First-principles data

gaseous GaCl2(Me-amd)⁻, doublet, rearranged, anion of: dichloro(N,N'-dimethylacetamidinato)gallium by ωB97X-D3(BJ) → Hirshfeld charge q(Ga) 0.25 e, Hirshfeld (stockholder) charge of each Cl atom -0.38 e, Hirshfeld spin density on Ga 0.65, Hirshfeld spin population per Cl atom 0.10
gaseous GaI3⁻, doublet, anion of: gallium triiodide by ωB97X-D3(BJ) → Hirshfeld charge q(Ga) 0.05 e, Hirshfeld (stockholder) charge of each I atom -0.35 e, Hirshfeld spin density on Ga 0.57, Hirshfeld spin population per I atom 0.14
gaseous GaH(OH), name: hydrido(hydroxo)gallium by ωB97X-D3(BJ) → Hirshfeld charge q(Ga) 0.35 e, Hirshfeld charge of the lone H atom attached to the central Ga atom -0.10 e, net Hirshfeld charge of the hydroxide ligand -0.25 e, Hirshfeld spin density on Ga 0.73, Hirshfeld atomic spin population of the lone hydrogen atom on the central gallium 0.16, Hirshfeld spin population of the OH ligand 0.11
gaseous GaCl⁻, doublet, anion of: gallium monochloride by ωB97X-D3(BJ) → Hirshfeld charge q(Ga) -0.50 e, Hirshfeld charge q(Cl) -0.50 e, Hirshfeld spin density on Ga 0.94, Hirshfeld spin density on Cl 0.06
gaseous GaF2Br⁺, doublet, cation of: bromodifluorogallium by ωB97X-D3(BJ) → Hirshfeld charge q(Ga) 0.91 e, Hirshfeld (stockholder) charge of each F atom -0.20 e, Hirshfeld charge q(Br) 0.50 e, Hirshfeld spin density on Ga 0.02, Hirshfeld spin population per F atom 0.00, Hirshfeld spin density on Br 0.97
gaseous GaMe3(SMe2)⁺, doublet, cation of: (dimethyl sulfide)trimethylgallium by ωB97X-D3(BJ) → Hirshfeld charge q(Ga) 0.47 e, min. Hirshfeld charge per Me ligand -0.07 e, most positive sum of stockholder (Hirshfeld) atomic charges over one methyl ligand 0.22 e, Hirshfeld charge on the dimethyl sulfide ligand 0.46 e, Hirshfeld spin density on Ga 0.13, lowest Hirshfeld spin population among the CH3 ligands 0.04
gaseous GaHI⁻, singlet, anion of: hydridoiodogallium by ωB97X-D3(BJ) → Hirshfeld charge q(Ga) -0.21 e, Hirshfeld charge q(H) -0.26 e, Hirshfeld charge q(I) -0.53 e
gaseous GaMeCl⁺, singlet, cation of: chloro(methyl)gallium by ωB97X-D3(BJ) → Hirshfeld charge q(Ga) 0.86 e, Hirshfeld (stockholder) charge of the coordinated methyl group 0.14 e, Hirshfeld charge q(Cl) 0.00 e
gaseous GaFI2⁺, doublet, cation of: fluorodiiodogallium by ωB97X-D3(BJ) → Hirshfeld charge q(Ga) 0.65 e, Hirshfeld charge q(F) -0.22 e, Hirshfeld (stockholder) charge of each I atom 0.28 e, Hirshfeld spin density on Ga 0.01, Hirshfeld spin density on F 0.00, Hirshfeld spin population per I atom 0.50
gaseous GaMe3(NCMe), name: (acetonitrile)trimethylgallium by ωB97X-D3(BJ) → Hirshfeld charge q(Ga) 0.42 e, charge per CH3 ligand (Hirshfeld) -0.22 e, Hirshfeld charge on the acetonitrile ligand 0.23 e
gaseous GaMe(vinyl), name: methyl(vinyl)gallium by ωB97X-D3(BJ) → Hirshfeld charge q(Ga) 0.33 e, Hirshfeld (stockholder) charge of the coordinated methyl group -0.16 e, total Hirshfeld charge on the vinyl (C2H3) moiety -0.17 e, Hirshfeld spin density on Ga 0.74, sum of Hirshfeld atomic spin populations over the methyl ligand 0.14, net spin population on the vinyl moiety from Hirshfeld partitioning 0.12
gaseous GaMe2(NMe3)⁺, singlet, cation of: dimethyl(trimethylamine)gallium by ωB97X-D3(BJ) → Hirshfeld charge q(Ga) 0.62 e, charge per CH3 ligand (Hirshfeld) -0.05 e, Hirshfeld charge on the trimethylamine ligand 0.49 e
gaseous Ga(SiH3), name: (silyl)gallium by ωB97X-D3(BJ) → Hirshfeld charge q(Ga) 0.21 e, q_Hirshfeld(SiH3) -0.21 e
gaseous GaMe2(NH3)⁺, singlet, cation of: amminedimethylgallium by ωB97X-D3(BJ) → Hirshfeld charge q(Ga) 0.67 e, charge per CH3 ligand (Hirshfeld) -0.03 e, Hirshfeld charge of the ammine ligand 0.39 e
gaseous GaCl(NMe2)2⁺, doublet, cation of: chlorobis(dimethylamido)gallium by ωB97X-D3(BJ) → Hirshfeld charge q(Ga) 0.61 e, Hirshfeld charge q(Cl) -0.13 e, lowest Hirshfeld group charge among the N(CH3)2 ligands 0.02 e, maximum Hirshfeld group charge q(NMe2) of an individual dimethylamido ligand 0.49 e, Hirshfeld spin density on Ga 0.02, Hirshfeld spin density on Cl 0.00
gaseous GaHI⁺, singlet, cation of: hydridoiodogallium by ωB97X-D3(BJ) → Hirshfeld charge q(Ga) 0.77 e, Hirshfeld charge q(H) 0.02 e, Hirshfeld charge q(I) 0.21 e